| Compound | Space group | Method | NN Mg–F separation [angstrom] | NN Mn–F separation [angstrom] | NN Ba–F separation [angstrom] |
|---|---|---|---|---|---|
| monoclinic Ba2Mg2MnF10 | C2/m | r2SCAN+U | 1.92 | 2.04 | 2.60 |